With PBE+D3(BJ), we obtain for Hf2TiS6 in C2/m a calculated lowest direct bandgap of 0.332 eV.